Calculated properties

RPBE on rescaled PBEsol geometries gives the [011] step on the (100) surface of Ni (Fm-3m, #225) (no reconstruction, monolayer-high, from the (5 -1 1) vicinal surface with 6.1 Å wide terraces) (remark: the same calculation in r2SCAN+rVV10 missed its lab check) a step formation energy per period of 159 meV and a step formation energy per length of 63.2 meV/Å. DFT (PBEsol) predicts that the A step (close-packed, with a square microfacet) on the Ti-ended (111) surface of TiN (Fm-3m) (unreconstructed, one layer high, from the vicinal (223) surface with terraces 12.0 Å wide, lowest-energy edge termination in PBEsol at midway chemical potentials, whose least coordinated atom is N with 3 neighbours, with 1.3 more N atoms per period than the crystal and its terraces would have) (remark: the same calculation in r2SCAN+rVV10 missed its lab check; the unreconstructed terrace may be unstable against steps) has a step formation energy per period (chemical potentials midway between the pure elements' limits) of -619 meV, a step formation energy per length (chemical potentials midway between the pure elements' limits) of -208.0 meV/Å, a step formation energy per period (Ti-rich, at pure Ti's chemical potential) of 1972 meV and a step formation energy per period (N-rich, at pure N's chemical potential) of -3211 meV.